Computed values

Formula; Space group; System; Functional; Calculated min. direct gap [eV]; Strain-induced change in total energy [meV per atom]; Mean in-plane stress (negative in compression) [GPa]
CuGaTeS; Cc; +1% biaxial strain in the (001) plane; HSE06; 1.658; 1.020; 0.727